Simulation summary

Task: estimate the DD-r2SCAN result for the point defect Ru_Al in alpha-Al2O3 (total magnetic moment 1 μB for q = -4 and 0 μB for q = -5) (remark: one charge is never the lowest (negative U); an unsure charge correction).
Answer: generalised configuration coordinate offset ΔQ between the -4 and -5 charge states 1.93 amu^½ Å and peak atomic displacement for the -4/-5 charge-state pair 0.21 Å

Q: What does rev-vdW-DF2 give for the band of the antisymmetric Mo-O stretch of O bonded to Mo (one mode per cell) at the reacting site after the step Si-H* + MoO2Cl2 → Si-MoO2Cl* + HCl on H–Si(110) (one Si–H bond per surface Si) (1.3 nm² supercell) (remark: the product may have lower forms)?
A: The ν̃_harm is 948 cm⁻¹.

Task: estimate the r2SCAN+rVV10 result for amorphous InGaZnO4 with OH (rearranged, 3.4 HCl adsorbed per nm²) (surface unit cell of 1.16 nm²) (remark: a rebuilt layer, which a real surface needn't reach; from a provisional projection; one patch of a glass that a learned potential made).
Answer: average Cl–Zn ICOHP of added Cl bonded to 1 Zn -1.86 eV and ⟨ICOBI⟩(Cl–Zn), added Cl, CN_Zn = 1 0.28

Q: What does HSE06 on r2SCAN geometries give for a Zn atom (bonded to 4 O at 1.89 to 2.06 Å) in a-In–Ga–Zn–O with cation ratio In:Ga:Zn = 3:1:2 (defect-free, melt-quenched sample 1) (remark: such values missed their lab check; a learned potential made the glass)?
A: The ⁶⁷Zn C_Q is -14.2 MHz.